When AlRu5Zr4 (P4/mmm) is calculated with r2SCAN, the formation energy is -0.72 eV per atom.
We ran r2SCAN on Sn6NiCo (C2/m) and found that its formation energy is 0.04 eV per atom.
We ran r2SCAN on MnCo2Ni9 (P4/mmm) and found that its formation energy is -0.06 eV per atom.
We ran r²SCAN+rVV10 on CdLiFrSe2 (I-4m2) and found that its formation energy is -1.23 eV per atom.
When LiMn2Cr3O8 (R3m) is calculated with r²SCAN+U, the formation energy is -2.28 eV per atom.
We ran r2SCAN on Pd3BaO4 (Pm-3n) and found that its formation energy is -1.16 eV per atom.
We ran r²SCAN+rVV10 on AuLaSb (Cm) and found that its formation energy is -1.04 eV per atom.
When Y8PtSb3Te4 (R-3m) is calculated with r²SCAN+rVV10, the formation energy is -1.49 eV per atom.
We ran r2SCAN on Pt5Fe (P4/mmm) and found that its formation energy is -0.15 eV per atom.
We ran r2SCAN on VFe4Al3 (P4/mmm) and found that its formation energy is -0.18 eV per atom.
We ran r2SCAN on Ta2Nb5Mo4 (C2/m) and found that its formation energy is -0.13 eV per atom.
When CrO3 (chromium trioxide) (Ama2) is calculated with r²SCAN+rVV10, the formation energy is -1.66 eV per atom. In the lab, CrO3 (Ama2) shows a formation enthalpy of -589.5 kJ/mol, or -1.527 eV/atom (298.15 K).